First-principles data

Task: estimate the r2SCAN result for FeCo4 in R-3m.
Answer: local magnetic moment on Fe 2.98 Bohr magnetons

Task: estimate the r²SCAN+rVV10 shifted to the HSE06 gap result for RbSrNbS₄ (rubidium strontium niobium sulfide) in P2₁/m.
Answer: direct optical absorption onset E_onset at 1 μm⁻¹ 3.37 eV, theoretical energy difference ΔE (absorption onset minus band gap) 0.32 eV, direct optical absorption onset E_onset at 10 μm⁻¹ 3.50 eV, α_dir(589 nm) 0.00 per μm and ideal PCE at 0.5 μm absorber thickness (direct transitions only) 1.9 %

Q: What does r²SCAN shifted to the HSE06 gap give for V2O3(SeO3)2 in P21/c?
A: The direct optical absorption onset E_onset at 1 μm⁻¹ is 3.26 eV, the theoretical energy difference ΔE (absorption onset minus band gap) is 0.05 eV, the direct optical absorption onset E_onset at 10 μm⁻¹ is 3.46 eV, the α_dir(589 nm) is 0.00 per μm and the ideal PCE at 0.5 μm absorber thickness (direct transitions only) is 2.5 %.

Task: estimate the r²SCAN+rVV10 result for Rb₃Sc₃UTe₈ (rubidium scandium uranium telluride) in R-3m.
Answer: cell volume per atom 36.0 Å³/atom